formula & space group & case & theory & result \\
\hline
ordered Si$_{0.875}$Ge$_{0.125}$ & P$\bar{4}$3m & - & GW (G₀W₀@PBE) & computed lowest direct bandgap 0.852 eV \\
BaCd2CSe & P3m1 & +2% biaxial strain in the (0001) plane & DFT (PBE) & V/N 25 Å^3/atom \\